HSE predicts that a gallium-for-germanium substitution (Ga_Ge) in Ag2MgGeS4 (I-4, tetragonal) (1 of 5 replaced) has a theoretical maximum gap around the Fermi energy of 2.353 eV and a theoretical gap between the highest occupied and lowest unoccupied levels of 0.000 eV. HSE predicts that Zn3CdSe2Te2 (Pmm2, orthorhombic) has a theoretical maximum gap around the Fermi energy of 1.625 eV and a theoretical gap between the highest occupied and lowest unoccupied levels of 1.625 eV.